Calculated properties

crystal & symmetry & system & functional & remark & result \\
\hline
amorphous indium gallium zinc oxide with an atomic ratio of In:Ga:Zn = 1:3:2 & - & H atom (of a hydroxyl; nearest O at 0.969 and 2.82 Å; its O has Ga at 1.86 Å (which has 4 O), Zn at 2.07 Å (5 O)) at interstitial H (charge -1; as a hydroxyl; nearest metals Ga at 2.3 Å, Zn at 2.5 Å, Zn at 3.0 Å, In at 3.2 Å and Zn at 3.4 Å) & LAK on r²SCAN geometries & such values missed their lab check, which had only other elements; a learned potential made the glass; metals trap two of the electrons, and in HSE06 such forms are almost never as stable as charge +1 & C_Q(²H) 0.293 MHz; EFG asymmetry parameter η 0.09 \\
gaseous SnOCl2 & - & name: dichlorooxotin & binary-encounter-Bethe (BEB) theory on G0W0 levels//ωB97X-D3(BJ) & not checked against measurements & Maxwellian electron-impact ionization rate coefficient at T$_e$ = 2 eV 2.1e-16 m³/s; Maxwellian electron-impact ionization rate coefficient at T$_e$ = 3 eV 2.1e-15 m³/s; Maxwellian electron-impact ionization rate coefficient at T$_e$ = 5 eV 1.5e-14 m³/s; Maxwellian electron-impact ionization rate coefficient at T$_e$ = 10 eV 8.1e-14 m³/s \\
the reaction NH* → H* + N* on Rh(211) precovered with 9.4 NH per nm² & - & 1.07 nm² cell & harmonic transition-state theory on RPBE//rev-vdW-DF2 & the layer rearranges into a higher form than its reference, and a lower one may exist & log10 of the reverse rate constant in s⁻¹ at 300 °C, per site at unit coverages 7.9 \\
gaseous MnCp(CO)(NCMe) & - & name: (acetonitrile)(carbonyl)(cyclopentadienyl)manganese & binary-encounter-Bethe (BEB) theory on Hartree-Fock orbitals with an ωB97M-V threshold & not checked against measurements; a ground state's spin is unsure & total electron-impact ionization cross section at 8 eV 0.424 Å²; total electron-impact ionization cross section at 10 eV 1.27 Å²; total electron-impact ionization cross section at 12 eV 2.30 Å²; total electron-impact ionization cross section at 15 eV 3.95 Å²; total electron-impact ionization cross section at 20 eV 7.98 Å²; total electron-impact ionization cross section at 30 eV 14.8 Å² \\
bixbyite indium(III) oxide & - & point defect Mn$_{\mathrm{In}}$, 6-coordinate In site, mean In–O bond length 2.18 Å, spin-only moments 3 μB (charge +1) and 4 μB (charge 0), charge 0 in a higher-lying local minimum & HSE06 hybrid DFT & such barriers missed their lab check, and real ones can be far lower & classical thermal barrier for electron capture from the 1D configuration-coordinate model, starting charge state +1 0.08 eV; non-radiative electron-capture barrier by Marcus theory, starting from charge state +1 0.07 eV \\
amorphous indium gallium zinc oxide with an atomic ratio of In:Ga:Zn = 3:1:1 & - & O atom (neighbours Ga at 1.88 Å (which has 4 O), Zn at 2.14 Å (4 O), In at 2.14 Å (5 O), In at 2.18 Å (6 O); 2.6 Å from the defect) at an O vacancy (charge 0; the missing O was bonded to 2 In and 2 Zn; nearest metals Zn at 1.4 Å, Zn at 1.5 Å, In at 2.4 Å, In at 2.6 Å and Zn at 3.6 Å) & LAK ΔSCF on r²SCAN geometries & not checked against measurements; a learned potential made the glass & O 1s BE shift vs. mean O BE of the defect-free film 0.47 eV \\
Ge & Fd-3m & Pt on Ge's site at the Lomer edge dislocation, Burgers vector 1/2⟨110⟩, line along ⟨110⟩, glide plane (001), core structure: 5/7 ring, one defect per 16.1 Å of line & HSE06 on r²SCAN geometries & not checked against measurements; an electronic state is unsure; the crystal between the cell's cores is strongly sheared & equilibrium charge state q at the dislocation core for E$_F$ = E$_{VBM}$ + 12% of E$_g$ 0.00 e; most stable charge state in the bulk with the Fermi level 12% of the way up the gap 0.00 e; bulk defect level (+1/0) above E$_v$ 0.08 eV; bulk defect level (0/-1) above E$_v$ 0.47 eV; bulk defect level (-1/-2) above E$_v$ 0.67 eV \\
tetragonal (P42/nmc) HfO2 with Sr on 3.12% of the cation sites and Mo on 3.12% of the cation sites & - & stress-free, one quasi-random Hf30SrMoO64 cell & r²SCAN+rVV10 & the tetragonal cell is distorted, and is tetragonal only on average & average effective coordination number of Sr 7.8; mean bond length at Sr sites 2.428 Å; average effective coordination number of Hf 6.5; mean bond length at Hf sites 2.131 Å; average effective coordination number of Mo 4.0; mean bond length at Mo sites 1.798 Å \\